r2SCAN run on W2MoO9 [P-3m1], -1.5% uniaxial strain along [0001] finished: volume per atom = 13.7 Å^3/atom
GW (G0W0 from PBE) run on SnGeS2 [Cm] finished: calculated band gap Eg = 0.31 eV
PBE run on InGaAsSb [Pmm2], -2.4% biaxial strain in the (001) plane finished: calculated band gap Eg = 0.00 eV
MACE-MPA-0 (machine-learned potential) run on MgAs2O6 [P-421m] finished: frequency of the lowest Γ-point optical mode (negative values denote imaginary frequencies) = 113.8 cm-1